First-principles data

## Na<sub>2</sub>TlNbO<sub>4</sub> (space group I-42m, tetragonal)
DFT-HSE06 results
volume per atom: 17 Å³/atom

## TiSiC2 (space group R3m), R3m order with 38% unlike pairs
PET-OMAD-S (machine-learned potential) results
volume per atom: 12 Å³/atom

## Fe<sub>3</sub>NiSi<sub>4</sub> (space group R3, rhombohedral), at a pressure of 7.5 GPa
SevenNet-l3i5 (machine-learned potential) results
volume per atom: 11 Å³/atom

## TiPdNi<sub>4</sub> (space group F-43m, cubic)
vdW-DF2 results
volume per atom: 13 Å³/atom

## CuNb (space group Pm-3m, cubic)
DFT (LDA) results
volume per atom: 15 Å³/atom

## NpSi<sub>2</sub> (neptunium disilicide) (space group C2/c, monoclinic), uniaxial strain ε = +1.2% along [010]
MACE-MPA-0 (machine-learned potential) results
volume per atom: 18 Å³/atom

## MnPtRh<sub>2</sub> (space group P4/mmm, tetragonal), at a pressure of 2.5 GPa
BEEF-vdW results
volume per atom: 14 Å³/atom

## antifluorite dimagnesium carbide, uniaxial strain ε = +2% along [111]
vdW-DF-cx results
volume per atom: 14 Å³/atom

## TaW<sub>3</sub>Cu<sub>2</sub> (space group Cmmm, orthorhombic), uniaxial strain ε = -1.5% along [010]
PET-MAD-S 1.6 (machine-learned potential) results
volume per atom: 15 Å³/atom

## Sc<sub>4</sub>RhAu<sub>2</sub>Ga (space group R-3m, rhombohedral), at a pressure of 1.5 GPa
DFT-r2SCAN results
volume per atom: 18 Å³/atom

## GeI3 (space group R-3)
r2SCAN+D3(BJ) results
volume per atom: 43 Å³/atom

## In3Ga3P2As4 (space group P3m1), +2.4% biaxial strain in the (11-20) plane
PET-OMAD-S (machine-learned potential) results
volume per atom: 25 Å³/atom

## Sc3Pt (space group Cmcm)
PET-OMat-S (machine-learned potential) results
volume per atom: 22 Å³/atom

## LuFeNO (space group P4/mmm, tetragonal)
HSEsol results
volume per atom: 12 Å³/atom

## LiZrIrSn (space group P4<sub>2</sub>/mmc, tetragonal)
PET-OMAD-S (machine-learned potential) results
volume per atom: 17 Å³/atom

## Mo<sub>3</sub>ZrS<sub>7</sub>Te (space group Pm, monoclinic)
rev-vdW-DF2 results
volume per atom: 20 Å³/atom

## Zr3InN (space group Pm-3m), -2% uniaxial strain along [001]
DFT-PBEsol results
volume per atom: 18 Å³/atom

## C<sub>3</sub>Si<sub>7</sub> (space group Cm, monoclinic)
PET-OMat-S (machine-learned potential) results
volume per atom: 14 Å³/atom

## TaW<sub>4</sub> (space group I4/m, tetragonal)
DFT-r2SCAN results
volume per atom: 16 Å³/atom

## Ti<sub>4</sub>CoNi<sub>3</sub> (space group Cm, monoclinic)
DFT-PBEsol results
volume per atom: 13 Å³/atom

## CaTiSiGeO<sub>7</sub> (space group P1, triclinic)
MACE-MPA-0+D3(BJ) (machine-learned potential) results
volume per atom: 12 Å³/atom

## V<sub>3</sub>Ta<sub>5</sub> (space group P4/mmm, tetragonal), +1% equibiaxial strain in (001)
DFT-PBEsol results
volume per atom: 16 Å³/atom

## La<sub>3</sub>YLu<sub>2</sub>O<sub>9</sub> (space group P3m1, trigonal)
DFT-r2SCAN results
volume per atom: 15 Å³/atom

## TaPd (space group P4/mmm, tetragonal)
DFT-HSE06 results
volume per atom: 16 Å³/atom